Computed values

At the rev-vdW-DF2 level, MoF6 adsorbed on Mo(110) precovered with 10.7 NH per nm² (1.12 nm² cell) shows a Bader charge on the adsorbate (net) of -1.35 e, an adsorption-induced work function shift Δφ of 2.13 eV and an ω_max of the adsorbate (harmonic) of 628 cm^-1.